First-principles data

Within rev-vdW-DF2 with spin-orbit coupling, a CdI2-structured PbBr2 homobilayer in antiparallel AbC AcB stacking (stacking order: bottom → top, anions: uppercase) (remark: not checked against measurements) is found to have a difference in mean electrostatic potential at the atomic sites (upper layer minus lower) of -24.6 mV.